Computed values

According to DD-PBE0 on HSE06 geometries, a substitutional Ge dopant neighboring interstitial N in diamond cubic Si (Fd-3m) (charge 0, spin 1/2, about Cs symmetry, nucleus: Si with 4 Si at 2.36 to 2.45 Å, 5.67 Å from the atom with the most spin) (remark: the isotropic part lacks core polarization) has a ²⁹Si isotropic hf coupling (A_xx + A_yy + A_zz)/3 of -83.4 MHz and a b(²⁹Si) (A∥ = a + 2b) of -6.09 MHz.